DFT results

1. TaBiBa₂O₆ in Pmm2: rev-vdW-DF2 (remark: doubtful) harmonic mean of the directional hole effective masses 1.129 m0
2. BC₂N in P222₁, +1% uniaxial strain along [001]: PBEsol volume 5.9 Å^3/atom
3. PtPdSi2 in Pmn21, -2% biaxial strain in the (001) plane: LDA DOS within ~0.2 eV of E_F 0.242 states/eV per atom, E(ε) − E(0) 10.28 meV atom⁻¹, half-trace of the in-plane stress tensor (compression negative) -5.746 GPa
4. ordered Ga₀.₅Al₀.₅As₀.₅Sb₀.₅ in R3m: PBEsol volume 26.0 Å^3/atom